Simulation summary

According to r2SCAN, the (100) surface of Mg10Ir19B16 (I-43m) (terminated by 2 B, with 2 B and 2 Ir beneath) has an electron work function of 4.68 eV.
According to r2SCAN, the (100) surface of Ba4Ir3O10 (P21/c) (O-terminated, with Ba and IrO beneath) has an electron work function of 2.50 eV.
According to r2SCAN, the (10-14) surface of YPtAs (P63/mmc) (PtAs-terminated, with PtAs and 4 Y beneath) has an electron work function of 3.87 eV.
At the r2SCAN level, the (011) surface of Ir4ZnB3 (Pmmm) (Zn-terminated, with Ir, B, Ir and B beneath) shows an electron work function of 4.73 eV.
According to r2SCAN, the (010) surface of BaPdSi2 (Pmmn) (Si-terminated, with BaPd beneath) has an electron work function of 3.76 eV.
According to r2SCAN, the (011) surface of TaMn2B4 (Immm) (Ta-terminated, with Mn beneath) has an electron work function of 4.13 eV.
According to r2SCAN, the (10-10) surface of Cr6C2N (P-31m) (Cr2N-terminated, with Cr2C beneath) has an electron work function of 3.63 eV.
According to r2SCAN, the (001) surface of Y14ScIn (P4/mmm) (terminated by 4 Y, with Y2ScIn beneath) has an electron work function of 3.13 eV.
According to r2SCAN, the (21-31) surface of Ca3TaO6 (R-3) (ending in 2 O over Ta) has an electron work function of 6.84 eV.
At the r2SCAN level, the (0001) surface of 2H-calcium digermanide (Ge-terminated, with Ge and Ca beneath) shows an electron work function of 4.77 eV.
According to r2SCAN, the (10-10) surface of SrGaAl (P-6m2) (Sr-terminated, with Ga beneath) has an electron work function of 2.58 eV.
According to r2SCAN, the (110) surface of Ti4TaC4 (I4/m) (TiC-terminated, with C beneath) has an electron work function of 3.88 eV.
According to r2SCAN, the (0001) surface of BaAg2 (P6/mmm) (terminated by half a plane of Ba, with 2 Ag beneath) has an electron work function of 1.97 eV.
According to r2SCAN, the (111) surface of cubic antiperovskite Mn3AgN (terminated by half a plane of N, with Mn3Ag beneath) has an electron work function of 4.47 eV.
According to r2SCAN, the (100) surface of Co3Si4 (C2/m) (Si-terminated, with Co beneath) has an electron work function of 4.66 eV.
According to r2SCAN, the (10-11) surface of SnNbS2 (P63/mmc) (ending in half a plane of Sn over S) has an electron work function of 4.46 eV.
At the r2SCAN level, the (110) surface of Fe3Ge (Pm-3m) (ending in half a plane of Fe over FeGe) shows an electron work function of 4.03 eV.
According to r2SCAN, the (001) surface of Th3Tl5 (Cmcm) (ending in Tl over 2 Th) has an electron work function of 3.69 eV.
At the r2SCAN level, the (110) surface of Co8RhS8 (Fm-3m) (ending in half a plane of Co4S4 over Co4RhS4) shows an electron work function of 4.17 eV.
According to r2SCAN, the (010) surface of Cu3POSe3 (Cm) (ending in CuPOSe over Cu) has an electron work function of 5.45 eV.
According to r2SCAN, the (0001) surface of Sc16O15 (R-3m) (ending in half a plane of O over 4 Sc) has an electron work function of 4.01 eV.
At the r2SCAN level, the (103) surface of YTiGe (I4/mmm) (terminated by half a plane of Ti, with Ge beneath) shows an electron work function of 3.92 eV.
At the r2SCAN level, the (10-10) surface of CoNi7 (P-6m2) (ending in 2 Ni over 2 Ni and CoNi) shows an electron work function of 4.78 eV.
According to r2SCAN, the (001) surface of ZrNb5 (Cmmm) (ZrNb2-terminated, with 3 Nb beneath) has an electron work function of 4.32 eV.
According to r2SCAN, the (103) surface of LaMnIrSi2 (I-4m2) (Mn-terminated, with Si beneath) has an electron work function of 3.36 eV.
At the r2SCAN level, the (101) surface of ordered TiGe0.25Si1.75 (I212121) (Ge-terminated, with Si beneath) shows an electron work function of 4.21 eV.
At the r2SCAN+rVV10 level, the (010) surface of Ba3LaTe4 (Cmmm) (Te-terminated, with 2 Ba beneath) shows an electron work function of 2.25 eV.
According to r2SCAN, the (100) surface of Heusler ScPd2Pb (terminated by 2 Pd, with ScPb beneath) has an electron work function of 4.51 eV.
At the r2SCAN level, the (101) surface of CaRh2Ge2 (I4/mmm) (terminated by half a plane of Ca, with Rh beneath) shows an electron work function of 3.46 eV.
According to r2SCAN, the (001) surface of MnIr6Al5 (Cmmm) (terminated by 3 Ir, with 3 Al beneath) has an electron work function of 4.65 eV.
At the r2SCAN+rVV10 level, the (10-1) surface of La6As5Te (C2/m) (ending in La over La4As5Te) shows an electron work function of 3.20 eV.
According to r2SCAN, the (0001) surface of Tb5Si3B (P63/mcm) (ending in half a plane of Tb2B over Tb3Si3) has an electron work function of 2.56 eV.